DFT results

## cubic TiSrO₃ (space group Pm3̄m), +3% biaxial strain parallel to (001)
GW (G₀W₀@LDA) results
calculated band gap E_g: 3.16 eV
measured: unstrained TiSrO3 (perovskite, Pm-3m): band gap 3.25 eV (indirect)